Simulation summary

When atomically adsorbed nickel on CH3-covered NiSi2(111) (Si-terminated, initial CH3 coverage 5.2/nm²) (surface cell area 1.15 nm²) is calculated with rev-vdW-DF2 (remark: this method missed its lab check on clean surfaces), the formation energy relative to Ni(s) is -0.42 eV and the change in adsorption energy relative to the clean surface (positive = weaker binding) is -0.14 eV. When SiHCl2 adsorbed on the F-precovered (14.5 nm⁻²), Si-terminated (112) surface of tetragonal WSi2 (surface cell area 1.24 nm²) is calculated with rev-vdW-DF2 (remark: this method missed its lab check on clean surfaces; the surface itself rearranges; the layer rearranges into a higher form than its reference, and a lower one may exist; the layer has a lower arrangement that the search missed; may include a further rebuilding of the surface), the energy of formation from HCl(g), SiH4(g) and H2(g) is -1.76 eV. We ran HISS on nitrogen vacancy near the Al2SiO5/GaN(0001) interface (1.5 Å into the GaN from interface 1, the Ga face, (0001), of GaN against Al2SiO5, at a site bonded to 4 Ga, Fermi level at the VBM of GaN, against N2 molecules) (remark: one site in one model; a charge may be bound only by the small cell; not checked against measurements) and found that its ΔE_f, charge state -2 is 12.80 eV. When SiH2I/Si-covered δ-Ni2Si(100) (b < a < c, Ni-terminated, 13.4 Si/nm²) (surface cell area 1.05 nm²) is calculated with r²SCAN+rVV10//rev-vdW-DF2 (remark: the same calculation in rev-vdW-DF2 missed its lab check on clean surfaces; the surface itself rearranges), the energy of formation from SiH4(g), HI(g) and H2(g) is -2.14 eV. We ran HISS on a germanium vacancy (V_Ge) near the interface of SiO2 with (001)-oriented Si0.5Ge0.5 biaxially strained to match silicon (9.0 Å inside the Si0.5Ge0.5 at interface 2, a site bonded to 2 Ge and 2 Si, Fermi level at Si0.5Ge0.5 VBM, with Ge as reservoir) (remark: one site in one model; the defect moves or rebonds away from this site; not checked against measurements) and found that its ΔE_f, charge state -3 is 6.45 eV. When SiHI2 on Co/Si-terminated CoSi(100) with preadsorbed acac (2.6 nm⁻²) (1.56 nm² cell, acac: acetylacetonate) is calculated with RPBE//rev-vdW-DF2 (remark: the same calculation in rev-vdW-DF2 missed its lab check on clean surfaces), the energy of formation from HI(g), SiH4(g) and H2(g) is -1.03 eV. We ran HISS on In interstitial near the amorphous Al2O3/amorphous InGa3Zn2O8 interface (1.7 Å into the amorphous InGa3Zn2O8 from interface 1, bonded to 5 O at charge +3, bonded to 3 O + 1 Zn at charge +1, Fermi level at the VBM of amorphous InGa3Zn2O8, against tetragonal In) (remark: one site in one model; not converged with the cell's size; a hybrid's energy for a metal is a doubtful reference; not checked against measurements) and found that its ΔE_f, charge state +2 is -5.21 eV. We ran HISS on arsenic vacancy near the HfO2/GaAs(110) interface (7.1 Å into the GaAs from interface 1, the upper (110) face of GaAs against HfO2, at a site bonded to 4 Ga, Fermi level at the VBM of GaAs, against grey As) (remark: one site in one model; the defect moves or rebonds away from this site; not checked against measurements) and found that its ΔE_f, charge state -2 is 6.53 eV and its ΔE_f, charge state -3 is 7.28 eV. We ran RPBE//rev-vdW-DF2 on Al(iPr-amd)(CH3) adsorbed on Al/Cu-terminated η2-CuAl(001) (axes b < c < a) (iPr-amd: N,N'-diisopropylacetamidinate) (remark: the same calculation in rev-vdW-DF2 missed its lab check) and found that its formation energy relative to Al(s), CH4(g), NH3(g) and H2(g) is 8.38 eV. When amorphous indium gallium zinc oxide (In:Ga:Zn = 1:1:2 in atomic ratio) with interstitial fluorine (at a site where it rests at charge -1 as a fluoride ion, with F bonded to Zn at 2.18 Å, Zn at 2.19 Å, In at 2.35 Å, Zn at 2.37 Å, Fermi level at the conduction band minimum, against ½F2) is calculated with hybrid DFT (HSE06) (remark: a learned potential made the glass; not checked against measurements; one site in one model), the ΔE_f (charge -1) is -3.13 eV. When Al(CH3)2(ads) on (Al,Co)-terminated CoAl(110) with CH2CHCH2(ads) already present at 3.3 nm⁻² (surface cell area 0.91 nm²) is calculated with r²SCAN+rVV10//rev-vdW-DF2 (remark: the same calculation in rev-vdW-DF2 missed its lab check on clean surfaces; the slab's lower magnetic state isn't used), the formation energy w.r.t. Al(s) + CH4(g) + H2(g) is -0.09 eV. We ran HISS on an O vacancy holding one H in amorphous In-Al oxide (In:Al = 2:1) (mean over sites, Fermi level at the conduction band minimum, against ½O2 and ½H2) (remark: a learned potential made the glass; not checked against measurements) and found that its ΔE_f (charge +1) is 3.74 eV. We ran rev-vdW-DF2 on atomic C adsorbed on Ru/Si-terminated CsCl-type RuSi(110) precovered with 14.4 Si per nm² (0.97 nm² cell) (remark: this method missed its lab check on clean surfaces; the surface itself rearranges) and found that its formation energy ΔE_f with respect to gaseous CH4 and H2 is 1.61 eV and its change in adsorption energy relative to the clean surface (positive = weaker binding) is -0.57 eV. We ran RPBE on r²SCAN geometries on a neutral titanium-site vacancy (VTi) in titanium monosilicide (TiSi) (space group Pnma) (remark: not checked against measurements) and found that its E_form vs. elemental bulk Ti is 3.09 eV. We ran DFT (r2SCAN) on a neutral nickel-site vacancy (VNi) in Ni2Al3 (space group P-3m1) (element-rich limits at μ_i = μ_i(pure element) or where a vacancy formation energy reaches zero, other compounds neglected) (remark: not checked against measurements) and found that its E_f (Ni-rich) is 2.10 eV and its E_f (Al-rich) is 0.50 eV. When SiH2OCH(CH3)2 adsorbed on Si/Ti-terminated Ti5Si3(0001) is calculated with RPBE//rev-vdW-DF2 (remark: the same calculation in rev-vdW-DF2 missed its lab check; the program warned about an electronic state), the formation energy w.r.t. CH4(g) + H2O(g) + SiH4(g) + H2(g) is 0.60 eV. We ran r²SCAN+rVV10//rev-vdW-DF2 on Al(CH3)2 adsorbed on Al-terminated Al3Ta(110) precovered with 8.6 CH3O per nm² (1.4 nm² cell) (remark: the same calculation in rev-vdW-DF2 missed its lab check on clean surfaces; the surface itself rearranges; the layer rearranges into a higher form than its reference, and a lower one may exist; an adsorbed state may be short-lived; the layer has a lower arrangement that the search missed) and found that its formation energy w.r.t. Al(s) + CH4(g) + H2(g) is 1.15 eV. We ran HISS on an interface-adjacent H interstitial in the Si3N4/GaN(1-100) heterostructure (2.2 Å into the GaN from interface 2, bonded to 1 N at charge +1, bonded to 3 Ga at charge -1, Fermi level at the VBM of GaN, against H2 molecules) (remark: one site in one model; its rebonding leaves an atom further out short of a bond; the defect moves or rebonds away from this site; the H stays a proton, with its electrons on the stack's own atoms; not checked against measurements) and found that its ΔE_f, charge state 0 is 1.94 eV. When interstitial Cl near the interface of amorphous Al2O3 on amorphous InGaZnO4 (0.9 Å into the amorphous InGaZnO4 from interface 1, bonded to 1 Ga + 1 Zn at charge +1, bonded to 1 Ga + 1 Zn at charge -1, Fermi level at the VBM of amorphous InGaZnO4, against Cl2 molecules) is calculated with DFT (r2SCAN) (remark: one site in one model; includes a wider rearrangement of the stack; the defect moves or rebonds away from this site; not converged with the cell's size; not checked against measurements), the ΔE_f, charge state -1 is 0.35 eV. We ran r²SCAN+rVV10//rev-vdW-DF2 on atomic Al adsorbed on Al-terminated γ-TiAl(110) precovered with 15.3 Al per nm² (1.37 nm² cell) (remark: the same calculation in rev-vdW-DF2 missed its lab check on clean surfaces; the slab's lower magnetic state isn't used) and found that its formation energy relative to Al(s) is -0.05 eV and its change in adsorption energy relative to the clean surface (positive = weaker binding) is -0.35 eV. When CHCCHC_ads on iridium (100) is calculated with r²SCAN+rVV10//rev-vdW-DF2 (remark: the same calculation in rev-vdW-DF2 missed its lab check), the formation energy ΔE_f with respect to gaseous CH4 and H2 is 3.87 eV. We ran r²SCAN+rVV10//rev-vdW-DF2 on HfNF2 adsorbed on Hf/N-terminated HfN(100) (remark: the same calculation in rev-vdW-DF2 missed its lab check) and found that its formation energy relative to Hf(s), HF(g), NH3(g) and H2(g) is -5.81 eV. We ran RPBE//rev-vdW-DF2 on cyclo[CH(SiCl2)CHCHCHCH] adsorbate on the Mo/Si-terminated (110) surface of the tetragonal polymorph of MoSi2 (remark: the same calculation in rev-vdW-DF2 missed its lab check) and found that its formation energy w.r.t. HCl(g) + SiH4(g) + CH4(g) + H2(g) is 4.41 eV. When adsorbed H on F-precovered (18.9 nm⁻²) Si-terminated RhSi(011) of MnP type (cell axes ordered b < a < c) (surface cell area 1.58 nm²) is calculated with RPBE//rev-vdW-DF2 (remark: the same calculation in rev-vdW-DF2 missed its lab check on clean surfaces; the surface itself rearranges; the layer rearranges into a lower form than its reference; an adsorbed state may be short-lived; may include a further rebuilding of the surface), the energy of formation from H2(g) is 3.71 eV and the change in adsorption energy relative to the clean surface (positive = weaker binding) is 3.93 eV. When O interstitial defect in the vicinity of the orthorhombic Hf0.5Zr0.5O2(100)/a-SiO2 interface (5.6 Å into the orthorhombic Hf0.5Zr0.5O2 from interface 2, bonded to 2 Hf + 1 O at charge 0, bonded to 2 Hf + 1 Zr at charge -2, Fermi level at the VBM of orthorhombic Hf0.5Zr0.5O2, against O2 molecules) is calculated with DFT (r2SCAN) (remark: one site in one model; not checked against measurements), the ΔE_f, charge state 0 is 1.40 eV, the ΔE_f, charge state -1 is 3.27 eV and the ΔE_f, charge state -2 is 4.39 eV. When a near-interface W vacancy in the amorphous HfO2/monolayer WS2 stack (3.1 Å into the monolayer WS2 from interface 2, at a site bonded to 6 S, Fermi level at the VBM of monolayer WS2, against bcc W) is calculated with HSE06+D3(BJ) (remark: one site in one model; the carrier is trapped on other atoms nearby; not converged with the cell's size; a hybrid's energy for a metal is a doubtful reference; not checked against measurements), the ΔE_f, charge state +1 is 6.94 eV. We ran HISS on interstitial H near the interface of amorphous La2O3 on amorphous SiO2 (1.6 Å into the amorphous La2O3 from interface 2, bonded to 1 La + 1 O at charge +1, bonded to 3 La at charge -1, Fermi level at the VBM of amorphous La2O3, against H2 molecules) (remark: one site in one model; the H stays a proton, with its electrons on the stack's own atoms; not checked against measurements) and found that its ΔE_f, charge state 0 is 0.75 eV. We ran r²SCAN+rVV10//rev-vdW-DF2 on adsorbed SiBr2Cl on Si-terminated Mo3Si(110) carrying 11.8 pre-adsorbed O per nm² (surface cell area 1.35 nm²) (remark: the same calculation in rev-vdW-DF2 missed its lab check on clean surfaces; the surface itself rearranges; the layer rearranges into a higher form than its reference, and a lower one may exist; the layer has a lower arrangement that the search missed) and found that its formation energy w.r.t. HCl(g) + SiH4(g) + HBr(g) + H2(g) is -3.50 eV and its change in adsorption energy relative to the clean surface (positive = weaker binding) is 0.47 eV. When an O vacancy near the interface of amorphous La2O3 on amorphous HfO2 (1.2 Å into the amorphous La2O3 from interface 1, at a site bonded to 1 Hf + 3 La, Fermi level at the VBM of amorphous La2O3, against O2 molecules) is calculated with HISS (remark: one site in one model; not checked against measurements), the ΔE_f, charge state +1 is 2.74 eV, the ΔE_f, charge state 0 is 6.86 eV, the ΔE_f, charge state -1 is 11.75 eV and the ΔE_f, charge state -2 is 16.93 eV. When Mo on Si's site near the interface of amorphous SiO2 on monolayer MoS2 (3.1 Å into the amorphous SiO2 from interface 2, at a site bonded to 4 O, Fermi level at the VBM of monolayer MoS2, against bcc Mo and Si) is calculated with r²SCAN+rVV10 (remark: one site in one model; not checked against measurements), the ΔE_f, charge state +1 is 3.69 eV. We ran RPBE//rev-vdW-DF2 on HCOO on the hfac-covered Rh(211) surface (1.7 hfac nm⁻²) (1.78 nm² cell, hfac: hexafluoroacetylacetonate) (remark: the same calculation in rev-vdW-DF2 missed its lab check on clean surfaces; the layer has a lower arrangement that the search missed; the search may have missed a lower arrangement of the layer) and found that its energy of formation from H2O(g), CH4(g) and H2(g) is 1.47 eV. We ran hybrid DFT (HSE06) on a Si vacancy near the interface of HfSiO4 on Si(001) (3.1 Å into the Si from interface 1, the upper (001) face of Si against HfSiO4, at a site bonded to 4 Si, Fermi level at the VBM of Si, against Si) (remark: one site in one model; includes a wider rearrangement of the stack; the defect moves or rebonds away from this site; not checked against measurements) and found that its ΔE_f, charge state 0 is 2.40 eV and its ΔE_f, charge state -1 is 3.76 eV.